ωB97X-D3(BJ) run on the transition state of the gas-phase protolysis MoOF4 + HI → MoOF3I + HF, singlet path finished: Mo-F distance (breaking bond) = 2.07 Å, order of the breaking molybdenum-fluorine bond from Mayer analysis = 0.48, H-I distance (breaking bond) = 1.86 Å, order of the breaking hydrogen-iodine bond from Mayer analysis = 0.53, r_Mo–I (forming bond) = 3.00 Å, Mayer bond order of the forming Mo-I bond = 0.62
r2SCAN+rVV10 run on clean (110) facet of Mo, reaction MoO2Cl2 → MoO2Cl* + Cl* at a full inhibitor layer of pivalic acid (bound by tBuCOOH → C5H9O* + O* + ½ H2; 2.6 per nm²), less one molecule per cell,, 1.54 nm² supercell (remark: not checked against measurements) finished: energy of the adsorbed products relative to the separated reactants = -4.90 eV
rev-vdW-DF2 run on Cu_5 on bare Si(100)-p(2×2) with tilted (buckled) dimers, unreacted on the surface (remark: the same calculation in r2SCAN+rVV10 missed its lab check; an atom lies within the surface; rests on an intact structure that is metastable against reacting with the surface) finished: energy of the heaped or upright form less the flat-lying form = 0.36 eV
optB88-vdW//rev-vdW-DF2 run on CH2C(C)CH adsorbed on Al-terminated RuAl(100) (remark: the same calculation in rev-vdW-DF2 missed its lab check) finished: ΔE_form (ref. CH₄(g) and H₂(g)) = 5.73 eV
PBEsol on HSE06 geometries run on magnesium oxide MgO, magnesium-site vacancy (V_Mg), charge +2, spin 2, about D4h symmetry, nucleus: O with 5 Mg at 2.07 to 2.10 Å, 3.0 Å from the atom with the most spin, mean of 2 alike (remark: HSE06, which gave the structure, may spread the hole too far; not a gapped ground state in this method) finished: a_iso(¹⁷O) = -3.37 MHz, anisotropic ¹⁷O hyperfine coupling constant b (A∥ = a + 2b) = -6.16 MHz, oxygen-17 quadrupole coupling constant (QCC) = -2.07 MHz, local spin population from Voronoi analysis = 0.270 electrons
DFT-HSE06 run on 4H-SiC, substitutional sulfur impurity at the carbon site (S_C), C_h site, net magnetic moment 0 μB when the charge is +2 and 1 μB when it is +1 (remark: such barriers missed their lab check, and real ones can be far lower) finished: classical h⁺ capture barrier (CCD curve crossing, q_initial = +1) = 1.44 eV
r2SCAN + transition-state theory with a kT/h prefactor run on O vacancy near the interface of amorphous Al₂O₃ on cubic bixbyite In₂O₃(001), 1.2 Å into the amorphous Al2O3 from interface 1, total charge +2, reaction: H in the O vacancy + H on a nearby anion → the vacancy + H2 (remark: one path at one site in one model; the reactants have a lower arrangement; not checked against measurements) finished: order of magnitude, log10(k/s⁻¹), of the forward rate with zero-point vibrational energy correction at 125 °C = 6.9, order of magnitude, log10(k/s⁻¹), of the forward rate with zero-point vibrational energy correction at 400 °C = 9.6
rev-vdW-DF2//r2SCAN+rVV10 run on amorphous SiO₂ surface with an OH density of 4.1 nm⁻², tricarbonyl(cycloheptatriene)molybdenum adsorbed on a full inhibitor layer of (dimethylamino)trimethylsilane (bound by SiMe3(NMe2) + H* → SiC3H9* + C2H7N; 2.8 per nm²), less one molecule per cell,, 1.45 nm² supercell (remark: not checked against measurements; one patch of a glass that a learned potential made; the slab has a lower form) finished: molecular E_ads, negative for exothermic adsorption = -0.69 eV